Task: estimate the ωB97M-V//ωB97X-D3(BJ) result for gaseous Cu(acac)2 (name: bis(acetylacetonato)copper) (remark: a ground state's spin is unsure).
Answer: E(cation//cation) − E(cation//neutral) -0.38 eV

Task: estimate the ωB97M-V//ωB97X-D3(BJ) result for gaseous AlI3 (name: aluminium triiodide).
Answer: E(cation//cation) − E(cation//neutral) -0.44 eV and E(anion//anion) − E(anion//neutral) -1.40 eV

Q: What does ωB97M-V//ωB97X-D3(BJ) give for gaseous Hf(NH2)4 (name: tetraamidohafnium)?
A: The E(cation//cation) − E(cation//neutral) is -0.78 eV.

Q: What does ωB97M-V//ωB97X-D3(BJ) give for gaseous SnF3(OH) (name: trifluoro(hydroxo)tin)?
A: The E(cation//cation) − E(cation//neutral) is -1.03 eV and the E(anion//anion) − E(anion//neutral) is -1.03 eV.

Q: What does ωB97M-V//ωB97X-D3(BJ) give for gaseous SnH2(NMe2) (name: (dimethylamido)dihydridotin) (remark: spin-contaminated)?
A: The E(cation//cation) − E(cation//neutral) is -0.78 eV.

Task: estimate the ωB97M-V//ωB97X-D3(BJ) result for gaseous GeMe3(OH) (name: hydroxytrimethylgermane).
Answer: E(cation//cation) − E(cation//neutral) -0.73 eV

Task: estimate the ωB97M-V//ωB97X-D3(BJ) result for gaseous SnCl2(NH3) (name: amminedichlorotin).
Answer: E(cation//cation) − E(cation//neutral) -0.48 eV

Q: What does ωB97M-V//ωB97X-D3(BJ) give for gaseous BCl2(acac) (name: (acetylacetonato)dichloroborane)?
A: The E(cation//cation) − E(cation//neutral) is -0.56 eV and the E(anion//anion) − E(anion//neutral) is -0.35 eV.